Calculated properties

| Crystal | System | Theory | Remark | Result |
|---|---|---|---|---|
| the gas-phase ligand exchange Ir(EtCp)(cod) + AlCl3 → Ir(cod)Cl + Al(EtCp)Cl2 | cod: 1,5-cyclooctadiene | ωB97M-V//ωB97X-D3(BJ) | not checked against measurements | enthalpy change of the reaction at 298 K 162.3 kJ/mol; reaction free energy ΔG at 100 °C and 1 bar 149.5 kJ/mol; reaction free energy ΔG at 200 °C and 1 bar 146.1 kJ/mol; reaction free energy ΔG at 300 °C and 1 bar 142.7 kJ/mol; reaction free energy ΔG at 400 °C and 1 bar 139.3 kJ/mol |
| gas-phase reaction of HfF$_4$ with CH$_3$C(O)OH to form Hf(CH$_3$C(O)O)F$_3$ by proton transfer and HF elimination | - | PW6B95-D3(BJ)//ωB97X-D3(BJ) | the same calculation in ωB97M-V missed its lab check on transition metals' reaction enthalpies | enthalpy change of the reaction at 298 K -1.1 kJ/mol |
| gas-phase abstraction Ru(chd)(CO)3 + O → Ru(cyclo[CH2CHCHCHCHCH])(CO)3 + OH | chd: 1,3-cyclohexadiene | r²SCAN-D4//ωB97X-D3(BJ) | the same calculation in ωB97M-V missed its lab check on transition metals' reaction enthalpies | enthalpy change of the reaction at 298 K -89.7 kJ/mol |
| gas-phase reaction Ru(chd)(CO)2 + Si(OH)(NH2)3 → RuH(OSi(NH2)3)(chd)(CO)2 | second reactant: a molecular model of a silanol on nitride; surface modeled: silicon nitride; chd: 1,3-cyclohexadiene | PW6B95-D3(BJ)//ωB97X-D3(BJ) | not checked against measurements; the new group bends back onto the metal, which a surface may not allow | enthalpy change of the reaction at 298 K -54.3 kJ/mol |
| exchange reaction SnCl$_4$(g) + SiF$_4$(g) → SnCl$_3$F(g) + SiClF$_3$(g) | - | PW6B95-D3(BJ)//ωB97X-D3(BJ) | not checked against measurements | enthalpy change of the reaction at 298 K 86.7 kJ/mol |
| the gas-phase oxidative addition RhCl(CO)2 + PH3 → RhH(PH2)Cl(CO)2 | - | PBE0-D3(BJ)//ωB97X-D3(BJ) | the same calculation in ωB97M-V missed its lab check on transition metals' reaction enthalpies; a species has a lower, rearranged form; the bond is only partly broken in the product | enthalpy change of the reaction at 298 K -50.7 kJ/mol |
| gas-phase formation of NiBrCl and HCl from NiCl$_2$ and HBr by protonolysis | - | PW6B95-D3(BJ)//ωB97X-D3(BJ) | the same calculation in ωB97M-V missed its lab check on transition metals' reaction enthalpies | enthalpy change of the reaction at 298 K -14.3 kJ/mol |
| gas-phase reaction MoO2Br2 + Si(NH2)3 → MoOBr2 + Si(O)(NH2)3 | second reactant: a molecular model of a K centre, which is a threefold Si with an unpaired electron; surface modeled: silicon nitride | PBE0-D3(BJ)//ωB97X-D3(BJ) | not checked against measurements; the pair has a much lower bound form, so the molecule may stay on the site instead | enthalpy change of the reaction at 298 K 77.6 kJ/mol |
| the gas-phase oxygen transfer Co(CH2CHCH2)(CO)2 + N2O → CoO(CH2CHCH2)(CO)2 + N2 | - | PBE0-D3(BJ)//ωB97X-D3(BJ) | the same calculation in ωB97M-V missed its lab check on transition metals' reaction enthalpies; a species has a lower, rearranged form | enthalpy change of the reaction at 298 K -29.6 kJ/mol |
| gas-phase formation of Ta(CH$_3$O)(NH$_2$)$_4$ and CH$_3$OH from Ta(CH$_3$O)$_2$(NH$_2$)$_3$ and NH$_3$ by protonolysis | - | CCSD(T)//ωB97X-D3(BJ) | the same calculation in ωB97M-V missed its lab check on transition metals' reaction enthalpies | enthalpy change of the reaction at 298 K 84.8 kJ/mol |
| gas-phase formation of TiH$_3$Br and HBr from TiH$_2$Br$_2$ and H$_2$ by protonolysis | - | ωB97M-V//ωB97X-D3(BJ) | this method missed its lab check on transition metals' reaction enthalpies | enthalpy change of the reaction at 298 K 187.9 kJ/mol; reaction free energy ΔG at 100 °C and 1 bar 179.8 kJ/mol; reaction free energy ΔG at 200 °C and 1 bar 177.6 kJ/mol; reaction free energy ΔG at 300 °C and 1 bar 175.5 kJ/mol; reaction free energy ΔG at 400 °C and 1 bar 173.4 kJ/mol |
| gas-phase oxidative addition Pt(CH3)2(cod) + SiH2Cl2 → Pt(SiH2Cl)(CH3)2(cod)Cl | cod: 1,5-cyclooctadiene | r²SCAN-D4//ωB97X-D3(BJ) | the same calculation in ωB97M-V missed its lab check on transition metals' reaction enthalpies | enthalpy change of the reaction at 298 K 29.0 kJ/mol |
| bimolecular gas-phase abstraction step SiCl$_3$ + MoCl$_4$ → SiCl$_4$ + MoCl$_3$ | - | PBE0-D3(BJ)//ωB97X-D3(BJ) | the same calculation in ωB97M-V missed its lab check on transition metals' reaction enthalpies | enthalpy change of the reaction at 298 K -111.9 kJ/mol |
| gas-phase formation of MoO$_2$(OH)$_2$ and HBr from MoO$_2$(OH)Br and H$_2$O by protonolysis | - | CCSD(T)//ωB97X-D3(BJ) | the same calculation in ωB97M-V missed its lab check on transition metals' reaction enthalpies | enthalpy change of the reaction at 298 K 36.2 kJ/mol |
| gas-phase oxidative addition of N₂H₄ to RuCl₄ to form Ru(NH₂)₂Cl₄ | - | ωB97M-V//ωB97X-D3(BJ) | this method missed its lab check on transition metals' reaction enthalpies; a ground state's spin is unsure; spin-contaminated; a species has a lower, rearranged form; the path may end in a higher isomer of the product | enthalpy change of the reaction at 298 K 3.7 kJ/mol; reaction free energy ΔG at 100 °C and 1 bar 58.8 kJ/mol; reaction free energy ΔG at 200 °C and 1 bar 72.4 kJ/mol; reaction free energy ΔG at 300 °C and 1 bar 85.4 kJ/mol; reaction free energy ΔG at 400 °C and 1 bar 97.9 kJ/mol |
| gas-phase addition WO2Cl2 + SiCl(CH3)3 → WO(Si(CH3)3(O))Cl3 | - | r²SCAN-D4//ωB97X-D3(BJ) | not checked against measurements | enthalpy change of the reaction at 298 K -72.2 kJ/mol |